DFT results

Q: What does HSE06 on r²SCAN geometries give for an O atom (bonded to 4 In; 3.47 Å from the defect) at an O vacancy holding one H (charge +1; as H on metal; the missing O was bonded to 2 In and 1 Ga; nearest metals In at 1.9 Å, In at 2.1 Å, Ga at 2.6 Å, Ga at 3.1 Å and Ga at 3.3 Å) in amorphous In-Ga oxide (In:Ga = 2:1) (remark: such values missed their lab check; a learned potential made the glass)?
A: The oxygen-17 quadrupolar coupling C_Q is 1.81 MHz.

Q: What does r²SCAN+rVV10 give for a Si atom (bonded to 2 C and 2 Cl) of intact adsorbed SiMe2Cl2 on bare (100)-oriented silicon surface with asymmetric dimers in a primitive (2×2) pattern (coverage 0.85 per nm²) (remark: at best metastable, as a reacted form is lower)?
A: The length of the Si–C bond is 1.84 Å, the shortest Si–Cl bond is 2.05 Å, the maximum bond distance r$_{max}$(Si–Cl) is 2.14 Å and the height z (z = 0 at the top heavy atom of the adsorbate-free surface) is 3.3 Å.